Calculated properties

PET-OMat-S (machine-learned potential) predicts that Hf₃RuN₂ in Cc, #9 has a B0 of 189 GPa.